Simulation summary

Crystal & Symmetry & Theory & Remark & Formation energy [eV/atom] \\
\hline
Zn2CdTe3 & Cmc21 & LDA & doubtful: it includes the strain energy of another functional's geometry & -0.35 \\
monoclinic HfTeSe$_4$ & C2/m, #12 & RPA@r2SCAN & - & -0.70 \\